When cubic rubidium fluoride (space group Fm-3m) (using the CsF cell parameters) is calculated with PET-OMAD-S (machine-learned potential), the Hill shear modulus is 9.00 GPa, the E$_{Hill}$ is 22.12 GPa, the elastic constant C$_{11}$ is 20.65 GPa, the elastic constant C$_{12}$ is 10.02 GPa, the elastic constant C$_{44}$ is 12.82 GPa and the isotropic Poisson ratio (VRH) is 0.228. As measured, unstrained RbF (NaCl structure, Fm-3m) has a Young's modulus of 33.35 GPa (polycrystal, 298 K, Voigt-Reuss-Hill average of single-crystal constants, from single-crystal elastic constants), a C44 of 9.52 GPa (single crystal, adiabatic, extrapolated to 0 K) and a Poisson's ratio of 0.299 (polycrystal, 298 K, Voigt-Reuss-Hill average of single-crystal constants, from single-crystal elastic constants). As measured, unstrained RbF (NaCl type, Fm-3m) has a C11 of 55.2 GPa (single crystal, 298 K) and a C12 of 14 GPa (single crystal, 298 K). As measured, unstrained RbF (rocksalt, Fm-3m) has a shear modulus of 13 GPa.
When scheelite strontium tungstate (space group I4$_1$/a) is calculated with PET-OMAD-S (machine-learned potential), the Hill shear modulus is 30.27 GPa, the E$_{Hill}$ is 79.33 GPa, the elastic constant C$_{11}$ is 117.0 GPa, the elastic constant C$_{12}$ is 64.12 GPa, the elastic constant C$_{13}$ is 42.90 GPa and the elastic constant C$_{33}$ is 100.8 GPa.
When defect chalcopyrite zinc gallium selenide (space group I-4) is calculated with PBEsol, the Hill shear modulus is 26.30 GPa, the E$_{Hill}$ is 65.50 GPa, the elastic constant C$_{11}$ is 63.49 GPa, the elastic constant C$_{12}$ is 30.02 GPa, the elastic constant C$_{13}$ is 33.05 GPa and the elastic constant C$_{33}$ is 67.12 GPa.
We ran PET-MAD-S 1.6 (machine-learned potential) on tetragonal ZrNb$_2$CN$_2$ (space group I4/mmm) and found that its Hill shear modulus is 128.2 GPa, its E$_{Hill}$ is 326.5 GPa, its elastic constant C$_{11}$ is 377.6 GPa, its elastic constant C$_{12}$ is 229.4 GPa, its elastic constant C$_{13}$ is 96.56 GPa and its elastic constant C$_{33}$ is 558.1 GPa.
When cubic Sc$_3$InC (space group Pm-3m) (using the Ti$_3$InC cell parameters) is calculated with PET-OMAD-S (machine-learned potential), the Hill shear modulus is 126.8 GPa, the E$_{Hill}$ is 317.2 GPa, the elastic constant C$_{11}$ is 423.6 GPa, the elastic constant C$_{12}$ is 106.2 GPa, the elastic constant C$_{44}$ is 109.1 GPa and the isotropic Poisson ratio (VRH) is 0.251.
When cubic ordered Sn$_{0.875}$Ge$_{0.125}$ (space group P-43m) is calculated with PET-OMAD-S (machine-learned potential), the Hill shear modulus is 18.50 GPa, the E$_{Hill}$ is 48.14 GPa, the maximum zone-centre vibrational frequency of the computational cell is 199.7 cm⁻¹, the alloy formation energy referenced to the Fd-3m phases of germanium and tin is 20.32 meV atom⁻¹, the isotropic Poisson ratio (VRH) is 0.301 and the Vickers hardness (empirical model) is 2.794 GPa.
When delafossite copper aluminum oxide (space group R-3m) is calculated with PBEsol, the Hill shear modulus is 82.16 GPa, the E$_{Hill}$ is 214.3 GPa, the elastic constant C$_{11}$ is 301.2 GPa, the elastic constant C$_{12}$ is 77.15 GPa and the elastic constant C$_{13}$ is 94.45 GPa.
When B1 tantalum carbide (P = 2.5 GPa) is calculated with PET-OMAD-S (machine-learned potential), the Hill shear modulus is 159.0 GPa, the E$_{Hill}$ is 408.8 GPa, the elastic constant C$_{11}$ is 686.6 GPa, the elastic constant C$_{12}$ is 133.5 GPa, the elastic constant C$_{44}$ is 107.8 GPa and the isotropic Poisson ratio (VRH) is 0.286. As measured, TaC (B1, Fm-3m) at ambient pressure has a shear modulus of 220 GPa (300 K), a C11 of 550 GPa (single crystal, neutron data), a C12 of 150 GPa (single crystal, neutron data) and a C44 of 190 GPa (single crystal, neutron data). As measured, TaC (Fm-3m) at ambient pressure has a Young's modulus of 560 GPa and a Poisson's ratio of 0.24 (298 K).
We ran PBEsol on wurtzite AgBr (space group P63mc) and found that its Hill shear modulus is 3.93 GPa, its E$_{Hill}$ is 11.38 GPa, its elastic constant C$_{11}$ is 42.84 GPa, its elastic constant C$_{12}$ is 35.48 GPa and its elastic constant C$_{13}$ is 32.65 GPa. In the lab, AgBr (Fm-3m) shows a shear modulus of 8.7 GPa (isotropic-solid value) and a Young's modulus of 25.3 GPa.
When tetragonal Ge$_2$C (space group I4$_1$/amd) is calculated with PET-OMAD-S (machine-learned potential), the Hill shear modulus is 62.15 GPa, the E$_{Hill}$ is 158.8 GPa, the elastic constant C$_{11}$ is 186.8 GPa, the elastic constant C$_{12}$ is 74.36 GPa, the elastic constant C$_{13}$ is 88.54 GPa and the elastic constant C$_{33}$ is 195.9 GPa.
When AlIrAgCu (space group P3m1) is calculated with PET-MAD-S 1.6 (machine-learned potential), the Hill shear modulus is 68.02 GPa, the E$_{Hill}$ is 176.9 GPa, the elastic constant C$_{11}$ is 262.0 GPa, the elastic constant C$_{12}$ is 94.17 GPa, the elastic constant C$_{13}$ is 87.88 GPa and the elastic constant C$_{33}$ is 263.1 GPa.
We ran PET-OMAD-S (machine-learned potential) on rhombohedral ordered Ga$_{0.25}$Sc$_{0.25}$In$_{0.5}$N (space group R-3m) and found that its Hill shear modulus is 95.25 GPa, its E$_{Hill}$ is 244.4 GPa, its elastic constant C$_{11}$ is 327.1 GPa, its elastic constant C$_{12}$ is 148.2 GPa, its elastic constant C$_{13}$ is 95.24 GPa and its elastic constant C$_{33}$ is 356.5 GPa.
We ran PBEsol on tetragonal ordered Sc$_{0.5}$In$_{0.5}$N (space group P4/mmm) (shear strain of +3.6% between the [001] and [110] directions) and found that its Hill shear modulus is 120.8 GPa, its E$_{Hill}$ is 300.3 GPa, its strain energy is 6.257 meV atom⁻¹, its σ$_{shear}$ is 4.691 GPa and its isotropic Poisson ratio (VRH) is 0.243.
We ran PET-OMAD-S (machine-learned potential) on tetragonal ordered Si$_{0.5}$Ge$_{0.5}$O$_2$ (space group I4$_1$md) and found that its Hill shear modulus is 158.7 GPa, its E$_{Hill}$ is 393.6 GPa, its maximum zone-centre vibrational frequency of the computational cell is 869.4 cm⁻¹, its energy of mixing ΔE$_{mix}$ (reference states: GeO$_2$ and SiO$_2$, both in space group P42/mnm) is 24.58 meV atom⁻¹, its isotropic Poisson ratio (VRH) is 0.240 and its polycrystalline P-wave velocity is 9.373 km/s.
We ran PET-OMat-S+D3(BJ) (machine-learned potential) on YScN2 (space group P-4m2) and found that its Hill shear modulus is 36.62 GPa, its E$_{Hill}$ is 100.3 GPa, its elastic constant C$_{11}$ is 193.0 GPa, its elastic constant C$_{12}$ is 81.54 GPa, its elastic constant C$_{13}$ is 116.9 GPa and its elastic constant C$_{33}$ is 140.7 GPa.
We ran PBEsol on chalcopyrite CuAlSe2 (space group I-42d) and found that its Hill shear modulus is 29.48 GPa, its E$_{Hill}$ is 77.98 GPa, its elastic constant C$_{11}$ is 97.89 GPa, its elastic constant C$_{12}$ is 59.68 GPa, its elastic constant C$_{13}$ is 61.61 GPa and its elastic constant C$_{33}$ is 98.45 GPa.